r²SCAN+D3(BJ)-ATM+SOC predicts that an isolated sheet of YSI (#59) (2 layers thick) has an ionization energy of 6.74 eV. r²SCAN+D3(BJ) predicts that the (110) surface of monoclinic HfO2 (P21/c) (3.6 Å film) has an ionization energy of 6.75 eV.